Simulation summary

tungsten aluminum oxide WAlO4 in No. 14 by r2SCAN meta-GGA -> cell parameter a 5.387 Å, unit cell dimension b 4.516 Å, c-axis length 5.487 Å, ρ 7.526 g/cm^3, nearest-neighbor distance averaged over all atoms 1.909 Å, lattice angle β of the conventional cell 114.7 deg; vs observed: WAlO4 (C2/m): density 7.69 g/cm³ (single crystal)
Ga-Al compound Ga5Al7 in No. 12 by r2SCAN meta-GGA -> mean atomic volume 16.5 A^3/atom
cadmium mercury sulfide CdHgS2 in No. 166 by HSEsol -> calculated direct band gap 1.745 eV
iron indium carbide Fe7InC2 in No. 225 by SevenNet-l3i5 (machine-learned potential) -> Poisson's ratio νH in the Hill approximation 0.364, polycrystalline P-wave velocity 6.650 km/s, polycrystalline transverse sound velocity 3.077 km/s, Debye temperature (elastic) 462.5 K